First-principles data

With r2SCAN, we obtain for monoclinic yttrium iridium oxide Y$_2$IrO$_6$ (space group P2$_1$/c) a magnetic moment per atom of 0.00 μ_B/atom.